Computed values

TmLuCu₂O₂Se₂ [P4mm] by r²SCAN -> average QTAIM atomic volume of Tm 13.3 Å3, average QTAIM atomic volume of Lu 12.9 Å3, average QTAIM atomic volume of Cu 12.9 Å3, average QTAIM atomic volume of O 11.8 Å3, average QTAIM atomic volume of Se 25.4 Å3
BaCuO₂ [Cmcm] by r²SCAN -> average QTAIM atomic volume of Ba 24.1 Å3, average QTAIM atomic volume of Cu 12.3 Å3, average QTAIM atomic volume of O 14.2 Å3
CoO2 [C2/m] by r²SCAN+U+rVV10 -> average QTAIM atomic volume of Co 6.7 Å3, average QTAIM atomic volume of O 11.5 Å3
LaRhSi [P2₁/c] by r²SCAN -> average QTAIM atomic volume of La 22.2 Å3, average QTAIM atomic volume of Rh 22.7 Å3, average QTAIM atomic volume of Si 19.1 Å3
Sr3InN [Pm-3m] by r²SCAN+rVV10 -> average QTAIM atomic volume of Sr 21.6 Å3, average QTAIM atomic volume of In 58.4 Å3, average QTAIM atomic volume of N 22.1 Å3
Rb2Pb(SeO3)2 [R-3m] by r²SCAN -> average QTAIM atomic volume of Rb 25.4 Å3, average QTAIM atomic volume of Pb 22.0 Å3, average QTAIM atomic volume of Se 17.3 Å3, average QTAIM atomic volume of O 17.0 Å3
Li₃DySb₂ [P3̄m1] by r²SCAN -> average QTAIM atomic volume of Li 3.8 Å3, average QTAIM atomic volume of Dy 18.8 Å3, average QTAIM atomic volume of Sb 48.5 Å3
Ba₃Hg₁₀In [Immm] by r²SCAN -> average QTAIM atomic volume of Ba 28.3 Å3, average QTAIM atomic volume of Hg 29.3 Å3, average QTAIM atomic volume of In 24.6 Å3
GeSb₆Te₁₀ [R3̄m] by r²SCAN+rVV10 -> average QTAIM atomic volume of Ge 20.3 Å3, average QTAIM atomic volume of Sb 25.7 Å3, average QTAIM atomic volume of Te 37.0 Å3
Rb₃Ac₂PaTe₆ [C2/m] by r²SCAN+rVV10 -> average QTAIM atomic volume of Rb 30.3 Å3, average QTAIM atomic volume of Ac 28.0 Å3, average QTAIM atomic volume of Pa 25.4 Å3, average QTAIM atomic volume of Te 54.1 Å3
V₂MnCo₉ [P4/mmm] by r²SCAN -> average QTAIM atomic volume of V 9.2 Å3, average QTAIM atomic volume of Mn 10.5 Å3, average QTAIM atomic volume of Co 11.7 Å3
Ag₄MgF₆ [P4/mnc] by r²SCAN -> average QTAIM atomic volume of Ag 17.9 Å3, average QTAIM atomic volume of Mg 4.2 Å3, average QTAIM atomic volume of F 12.8 Å3
Sc₂RuPt [P4/mmm] by r²SCAN -> average QTAIM atomic volume of Sc 9.9 Å3, average QTAIM atomic volume of Ru 22.6 Å3, average QTAIM atomic volume of Pt 24.9 Å3
Cs4Au2HI [Cmcm] by r²SCAN+rVV10 -> average QTAIM atomic volume of Cs 37.0 Å3, average QTAIM atomic volume of Au 41.9 Å3, average QTAIM atomic volume of H 20.5 Å3, average QTAIM atomic volume of I 59.8 Å3
VNICl3 [P-1] by r²SCAN+U+rVV10 -> average QTAIM atomic volume of V 8.1 Å3, average QTAIM atomic volume of N 15.5 Å3, average QTAIM atomic volume of I 41.5 Å3, average QTAIM atomic volume of Cl 28.3 Å3
Tl2CeNp2Se6 [C2/m] by r²SCAN+rVV10 -> average QTAIM atomic volume of Tl 32.6 Å3, average QTAIM atomic volume of Ce 20.8 Å3, average QTAIM atomic volume of Np 21.6 Å3, average QTAIM atomic volume of Se 36.2 Å3
Ba₃GeS₅ [Pnma] by r²SCAN+rVV10 -> average QTAIM atomic volume of Ba 26.5 Å3, average QTAIM atomic volume of Ge 11.7 Å3, average QTAIM atomic volume of S 31.1 Å3
Ti4Cr2Si5 [Ibam] by r²SCAN -> average QTAIM atomic volume of Ti 10.3 Å3, average QTAIM atomic volume of Cr 11.2 Å3, average QTAIM atomic volume of Si 17.7 Å3
Hf2NiAs [P21/m] by r²SCAN -> average QTAIM atomic volume of Hf 14.6 Å3, average QTAIM atomic volume of Ni 17.7 Å3, average QTAIM atomic volume of As 21.3 Å3
Ti₆In₂C [Fm3̄m] by r²SCAN -> average QTAIM atomic volume of Ti 13.3 Å3, average QTAIM atomic volume of In 27.9 Å3, average QTAIM atomic volume of C 14.2 Å3
Cs₄Ca₃Cl₁₀ [I4/mmm] by r²SCAN+rVV10 -> average QTAIM atomic volume of Cs 39.1 Å3, average QTAIM atomic volume of Ca 12.6 Å3, average QTAIM atomic volume of Cl 34.6 Å3
PaPd₆In [P4/mmm] by r²SCAN -> average QTAIM atomic volume of Pa 17.4 Å3, average QTAIM atomic volume of Pd 16.8 Å3, average QTAIM atomic volume of In 15.6 Å3
Mn₃Ni₁₂In [P4/mmm] by r²SCAN -> average QTAIM atomic volume of Mn 10.1 Å3, average QTAIM atomic volume of Ni 11.7 Å3, average QTAIM atomic volume of In 13.8 Å3
Y₃Hf₃Rh₉Si₂ [P6̄2m] by r²SCAN -> average QTAIM atomic volume of Y 14.1 Å3, average QTAIM atomic volume of Hf 13.3 Å3, average QTAIM atomic volume of Rh 20.7 Å3, average QTAIM atomic volume of Si 11.2 Å3